Simulation summary

With r2SCAN on r2SCAN+rVV10 geometries, we obtain for a surface Hf atom (bonded to 5 O, and to O of the adsorbate; 1.6 Å below the adsorbate-free surface's top heavy atom) beside intact adsorbed CF3COOH on hydroxylated (-111) face of monoclinic-phase HfO2 bearing 2.3 terminal and 2.3 bridging OH groups per square nanometer (coverage 0.76 per nm²) (remark: at best metastable, as a reacted form is lower; a bond of the surface opens) a Bader charge of Hf (ground state) of 2.67 e and a Bader charge of Hf (with the core hole, counting its charge) of 2.83 e.